First-principles data

With r2SCAN meta-GGA, we obtain for Sm2Re3Si5 (P4/mnc) a number of electrons in occupied 5d states per Sm atom of 2.4, a band center ε_5d − EF of occupied Sm states of -2.93 eV, a number of electrons in occupied 5d states per Re atom of 6.2, a band center ε_5d − EF of occupied Re states of -2.73 eV, a number of electrons in occupied 3p states per Si atom of 2.7 and a band center ε_3p − EF of occupied Si states of -3.96 eV.
Calculations on Rb4CaF6 (R-3c, No. 167) with r2SCAN meta-GGA yield a number of electrons in occupied 4p states per Rb atom of 6.0, a centroid of the occupied Rb 4p PDOS (E_VBM = 0) of -7.16 eV, a number of electrons in occupied 2p states per F atom of 5.8 and a centroid of the occupied F 2p PDOS (E_VBM = 0) of -0.45 eV.
With r²SCAN+U+rVV10, we obtain for RbAgFe2Br8 (P-3, No. 147) a number of electrons in occupied 4p states per Br atom of 5.5 and a centroid of the occupied Br 4p PDOS (E_VBM = 0) of -2.03 eV.
Calculations on MgZn3 (Pmmn, No. 59) with r2SCAN meta-GGA yield a number of electrons in occupied 3d states per Zn atom of 10 and a band center ε_3d − EF of occupied Zn states of -7.86 eV.
Calculations on C14H12N2O (P-1, No. 2) with r²SCAN+rVV10 yield a number of electrons in occupied 2p states per C atom of 2.8, a centroid of the occupied C 2p PDOS (E_VBM = 0) of -5.02 eV, a number of electrons in occupied 1s states per H atom of 0.7, a centroid of the occupied H 1s PDOS (E_VBM = 0) of -5.85 eV, a number of electrons in occupied 2p states per O atom of 4.3 and a centroid of the occupied O 2p PDOS (E_VBM = 0) of -6.13 eV.
Calculations on La2RhGe (Amm2) with r2SCAN meta-GGA yield a number of electrons in occupied 4s states per Ge atom of 1.3, a band center ε_4s − EF of occupied Ge states of -8.27 eV, a number of electrons in occupied 4p states per Ge atom of 2.9 and a band center ε_4p − EF of occupied Ge states of -2.10 eV.
With r²SCAN+rVV10, we obtain for Bi3SbS6 (Cmc2_1, No. 36) a number of electrons in occupied 6s states per Bi atom of 2.0, a centroid of the occupied Bi 6s PDOS (E_VBM = 0) of -10.27 eV, a number of electrons in occupied 6p states per Bi atom of 2.1, a number of electrons in occupied 5s states per Sb atom of 1.9, a centroid of the occupied Sb 5s PDOS (E_VBM = 0) of -8.35 eV and a number of electrons in occupied 5p states per Sb atom of 2.4.
With r2SCAN meta-GGA, we obtain for Fe3Se8 (R-3, No. 148) a number of electrons in occupied 3d states per Fe atom of 6.4, a band center ε_3d − EF of occupied Fe states of -3.36 eV, a number of electrons in occupied 4p states per Se atom of 4.4 and a band center ε_4p − EF of occupied Se states of -3.54 eV.
Calculations on C6H7N3OS (P-1, No. 2) with r²SCAN+rVV10 yield a number of electrons in occupied 2p states per N atom of 3.6, a centroid of the occupied N 2p PDOS (E_VBM = 0) of -5.87 eV, a number of electrons in occupied 3p states per S atom of 4.4 and a centroid of the occupied S 3p PDOS (E_VBM = 0) of -1.40 eV.
With r2SCAN meta-GGA, we obtain for Pb2Cm2O7 (Fd-3m, No. 227) a number of electrons in occupied 5f states per curium atom of 7.1, an occupied Cm 5f band center relative to the VBM of -1.25 eV, a number of electrons in occupied 2p states per O atom of 4.9 and a centroid of the occupied O 2p PDOS (E_VBM = 0) of -2.79 eV.
Calculations on ZrCuAgZn (F-43m) with r2SCAN meta-GGA yield a number of electrons in occupied 4d states per Zr atom of 3.6, a band center ε_4d − EF of occupied Zr states of -2.11 eV, a number of electrons in occupied 3d states per Cu atom of 9.7, a band center ε_3d − EF of occupied Cu states of -3.11 eV, a number of electrons in occupied 4d states per Ag atom of 9.7 and a band center ε_4d − EF of occupied Ag states of -5.60 eV.
Calculations on Hf2AgIn3 (P4/mmm) with r2SCAN meta-GGA yield a number of electrons in occupied 5p states per In atom of 2.3 and a band center ε_5p − EF of occupied In states of -3.42 eV.
Calculations on BiNb3(PO4)6 (R3, No. 146) with r2SCAN meta-GGA yield a number of electrons in occupied 3p states per P atom of 1.0, a centroid of the occupied P 3p PDOS (E_VBM = 0) of -5.60 eV, a number of electrons in occupied 2p states per O atom of 5.0 and a centroid of the occupied O 2p PDOS (E_VBM = 0) of -3.39 eV.
Calculations on CaPdPb (P-62m, No. 189) with r2SCAN meta-GGA yield a number of electrons in occupied 4d states per Pd atom of 9.5, a band center ε_4d − EF of occupied Pd states of -2.88 eV, a number of electrons in occupied 6s states per Pb atom of 1.7, a band center ε_6s − EF of occupied Pb states of -8.76 eV, a number of electrons in occupied 6p states per Pb atom of 3.1 and a band center ε_6p − EF of occupied Pb states of -2.32 eV.
Calculations on C14H11ClF3N (P-1) with r²SCAN+rVV10 yield a number of electrons in occupied 2p states per C atom of 2.7, a centroid of the occupied C 2p PDOS (E_VBM = 0) of -5.19 eV, a number of electrons in occupied 1s states per H atom of 0.7, a centroid of the occupied H 1s PDOS (E_VBM = 0) of -6.14 eV, a number of electrons in occupied 2p states per N atom of 3.5 and a centroid of the occupied N 2p PDOS (E_VBM = 0) of -6.94 eV.
With r²SCAN+rVV10, we obtain for C32H34B2N4O4 (P-1, No. 2) a number of electrons in occupied 2p states per C atom of 2.8, a centroid of the occupied C 2p PDOS (E_VBM = 0) of -4.73 eV, a number of electrons in occupied 1s states per H atom of 0.7, a centroid of the occupied H 1s PDOS (E_VBM = 0) of -5.40 eV, a number of electrons in occupied 2p states per B atom of 1.3 and a centroid of the occupied B 2p PDOS (E_VBM = 0) of -5.29 eV.
Calculations on La2RuZn (Amm2) with r2SCAN meta-GGA yield a number of electrons in occupied 3d states per Zn atom of 9.9 and a band center ε_3d − EF of occupied Zn states of -7.31 eV.
Calculations on sodalite-type Na4Ga3Ge3O12(BH4) with r2SCAN meta-GGA yield a number of electrons in occupied 2p states per O atom of 5.1 and a centroid of the occupied O 2p PDOS (E_VBM = 0) of -1.52 eV.
With r2SCAN meta-GGA, we obtain for Ca2Ni4RhSb3 (P-4m2, No. 115) a number of electrons in occupied 3d states per Ni atom of 9.0, a band center ε_3d − EF of occupied Ni states of -1.91 eV, a number of electrons in occupied 4d states per Rh atom of 8.5, a band center ε_4d − EF of occupied Rh states of -2.29 eV, a number of electrons in occupied 5s states per Sb atom of 1.7 and a band center ε_5s − EF of occupied Sb states of -10.25 eV.
Calculations on MnAuTe2 (P21/m) with r²SCAN+rVV10 yield a number of electrons in occupied 3d states per Mn atom of 5.4, a band center ε_3d − EF of occupied Mn states of -3.43 eV, a number of electrons in occupied 5d states per Au atom of 9.7, a band center ε_5d − EF of occupied Au states of -3.63 eV, a number of electrons in occupied 5s states per Te atom of 1.9 and a band center ε_5s − EF of occupied Te states of -11.56 eV.
With r²SCAN+U+rVV10, we obtain for KCu2CrCl8 (P-1, No. 2) a number of electrons in occupied 3p states per K atom of 6.0, a centroid of the occupied K 3p PDOS (E_VBM = 0) of -11.87 eV, a number of electrons in occupied 3d states per Cu atom of 9.3, a centroid of the occupied Cu 3d PDOS (E_VBM = 0) of -3.42 eV, a number of electrons in occupied 3d states per Cr atom of 4.5 and a centroid of the occupied Cr 3d PDOS (E_VBM = 0) of -2.02 eV.
Calculations on Ti2GeC MAX phase (P6_3/mmc, No. 194) with r2SCAN meta-GGA yield a number of electrons in occupied 3d states per Ti atom of 2.9, a band center ε_3d − EF of occupied Ti states of -2.69 eV, a number of electrons in occupied 4s states per Ge atom of 1.5, a band center ε_4s − EF of occupied Ge states of -8.76 eV, a number of electrons in occupied 4p states per Ge atom of 2.9 and a band center ε_4p − EF of occupied Ge states of -3.23 eV.
With r²SCAN+rVV10, we obtain for CaPdBi (F-43m, No. 216) a number of electrons in occupied 4d states per Pd atom of 9.5, a band center ε_4d − EF of occupied Pd states of -2.68 eV, a number of electrons in occupied 6s states per Bi atom of 1.8, a band center ε_6s − EF of occupied Bi states of -10.70 eV, a number of electrons in occupied 6p states per Bi atom of 4.0 and a band center ε_6p − EF of occupied Bi states of -2.17 eV.
Calculations on BaScSe3 (C2/m, No. 12) with r²SCAN+rVV10 yield a number of electrons in occupied 5p states per Ba atom of 6.0, a centroid of the occupied Ba 5p PDOS (E_VBM = 0) of -12.44 eV, a number of electrons in occupied 3d states per Sc atom of 1.7, a number of electrons in occupied 4p states per Se atom of 4.9 and a centroid of the occupied Se 4p PDOS (E_VBM = 0) of -1.85 eV.
Calculations on C2H9FeNO7P2 (P-1) with r²SCAN+U+rVV10 yield a number of electrons in occupied 2p states per C atom of 2.9, a centroid of the occupied C 2p PDOS (E_VBM = 0) of -5.92 eV, a number of electrons in occupied 3p states per P atom of 1.2, a centroid of the occupied P 3p PDOS (E_VBM = 0) of -6.80 eV, a number of electrons in occupied 2p states per O atom of 5.0 and a centroid of the occupied O 2p PDOS (E_VBM = 0) of -4.88 eV.
With r²SCAN+rVV10, we obtain for RbReH2Cl8 (P-1, No. 2) a number of electrons in occupied 4p states per Rb atom of 6.0, a centroid of the occupied Rb 4p PDOS (E_VBM = 0) of -9.79 eV, a number of electrons in occupied 5d states per Re atom of 4.8, a centroid of the occupied Re 5d PDOS (E_VBM = 0) of -3.77 eV, a number of electrons in occupied 1s states per H atom of 0.4 and a centroid of the occupied H 1s PDOS (E_VBM = 0) of -6.21 eV.
Calculations on Ca2Bi2O5 (P2_1/c, No. 14) with r2SCAN meta-GGA yield a number of electrons in occupied 6s states per Bi atom of 1.6, a centroid of the occupied Bi 6s PDOS (E_VBM = 0) of -8.58 eV, a number of electrons in occupied 6p states per Bi atom of 1.6, a centroid of the occupied Bi 6p PDOS (E_VBM = 0) of -3.71 eV, a number of electrons in occupied 2p states per O atom of 5.1 and a centroid of the occupied O 2p PDOS (E_VBM = 0) of -2.40 eV.
With r2SCAN meta-GGA, we obtain for ZrZnSi (Pnma, No. 62) a number of electrons in occupied 4d states per Zr atom of 3.5, a band center ε_4d − EF of occupied Zr states of -2.45 eV, a number of electrons in occupied 3d states per Zn atom of 9.9, a band center ε_3d − EF of occupied Zn states of -8.17 eV, a number of electrons in occupied 3p states per Si atom of 3.4 and a band center ε_3p − EF of occupied Si states of -3.78 eV.
With r2SCAN meta-GGA, we obtain for Cr4Co8Al3Ge (R-3m, No. 166) a number of electrons in occupied 4s states per Ge atom of 1.4, a band center ε_4s − EF of occupied Ge states of -9.95 eV, a number of electrons in occupied 4p states per Ge atom of 3.2 and a band center ε_4p − EF of occupied Ge states of -4.52 eV.
Calculations on SmZrF7 (P2_1/c, No. 14) with r2SCAN meta-GGA yield a number of electrons in occupied 5d states per Sm atom of 0.9, a centroid of the occupied Sm 5d PDOS (E_VBM = 0) of -2.21 eV, a number of electrons in occupied 4d states per Zr atom of 1.5, a centroid of the occupied Zr 4d PDOS (E_VBM = 0) of -2.68 eV, a number of electrons in occupied 2p states per F atom of 5.5 and a centroid of the occupied F 2p PDOS (E_VBM = 0) of -1.48 eV.
With r2SCAN meta-GGA, we obtain for Y2Ir2Al (Immm, No. 71) a number of electrons in occupied 4d states per Y atom of 2.0, a band center ε_4d − EF of occupied Y states of -2.80 eV, a number of electrons in occupied 5d states per Ir atom of 8.2, a band center ε_5d − EF of occupied Ir states of -2.83 eV, a number of electrons in occupied 3p states per Al atom of 2.2 and a band center ε_3p − EF of occupied Al states of -3.42 eV.
With r2SCAN meta-GGA, we obtain for MgMn6Ge6 (Immm) a number of electrons in occupied 3d states per Mn atom of 5.8, a band center ε_3d − EF of occupied Mn states of -2.69 eV, a number of electrons in occupied 4s states per Ge atom of 1.5, a band center ε_4s − EF of occupied Ge states of -9.07 eV, a number of electrons in occupied 4p states per Ge atom of 3.1 and a band center ε_4p − EF of occupied Ge states of -3.68 eV.